Simulation summary

| Crystal | Symmetry | System | Functional | Remark | Result |
|---|---|---|---|---|---|
| InNiPdY | F-43m | - | PBEsol | without LO-TO splitting | highest phonon wavenumber at q = 0 (without LO–TO splitting) 186 cm-1 |
| molybdenum mononitride | P3m1 | rhenium on the molybdenum site (ReMo), 1 in 18 | rVV10 | - | density of electronic states g(E) within roughly 0.4 eV on either side of the Fermi level 0.556 states/eV per atom |
| Al2GaIn2P3Sb2 | C2 | - | N12-SX | doubtful: it includes the strain energy of another functional's geometry | energy of mixing ΔE_mix (reference states: In3Al2P3Sb2 and Ga3Al2P3Sb2, both in space group Imm2) 0.702 meV atom⁻¹ |
| ZnVSrF6 | P312 | - | PBEsol | - | average electron effective mass 0.56 m_0 |
| (100)-oriented NiPdLaSb2 surface | P4/nmm | 6.8 Å film | HSE06 | doubtful | density of electronic states g(E) within roughly 0.2 eV on either side of the Fermi level 0.355 states/eV per atom |
| CuAgCo | C2/m | - | HSE06 | - | density of electronic states g(E) within roughly 0.2 eV on either side of the Fermi level 0.260 states/eV per atom; spin polarisation in the vicinity of the Fermi level -19.08 % |
| Mo4Nb3Ti | Pmmm | - | vdW-DF2 | - | bulk modulus B 182 GPa |
| two-layer pseudowollastonite (calcium metasilicate) | - | selenium on the silicon site (SeSi) (site 1 of 2), 1 in 6 | r2SCAN0 | - | calculated max. energy gap near EF 4.907 eV; calculated electronic gap between occupied and empty levels 4.907 eV |
| (110)-oriented Rh2WMg surface | P4/mmm | 6.1 Å film | LDA | - | density of electronic states g(E) within roughly 0.2 eV on either side of the Fermi level 0.686 states/eV per atom |
| (11-20)-oriented Pd6Ca8Sr surface | R-3 | 8.6 Å film | rev-vdW-DF2 | - | workfunction 2.97 eV |
| Ba2Cu2HfS5 | C2/m | (010) surface, 3.9 Å film | PBEsol | - | electron affinity 2.83 eV |
| Fe3Co3Ni4 | P3m1 | - | SevenNet-0 (machine-learned potential) | - | Hill-averaged shear modulus GH 55.74 GPa; Young's modulus E in the Hill approximation 147.7 GPa; stiffness matrix element C11 192.8 GPa; stiffness matrix element C12 97.96 GPa; stiffness matrix element C13 93.63 GPa; stiffness matrix element C33 340.7 GPa |
| Al2CrNb3C2 | P3m1 | neutral vacancy on the carbon sublattice (VC) (next to 6 Nb), 32-atom cell | PBEsol+DMFT | - | maximum dynamically screened moment of a d shell in the paramagnetic state 0.329 μB; largest instantaneous d-shell magnetic moment 1.983 μB |
| ZnMg2O3 | P4/mmm | cadmium on the zinc site (CdZn), 1 in 8 | r2SCAN | - | cell parameter a 3.006 Å; unit cell dimension c 12.75 Å; mean distance between the dopant and its 6 nearest neighbours 2.232 Å; volume change per atom 1.886 % |
| gadolinium oxychloride | P4/nmm | sulfur on the chlorine site (SCl), 1 in 8 | r2SCAN | - | substitution energy E_sub 3.01 eV |
| (010)-oriented Sn2GeSi surface | P2_1/m | 8.6 Å film, hydrogen-capped | HSE06 | - | calculated VBM–CBM gap 1.66 eV |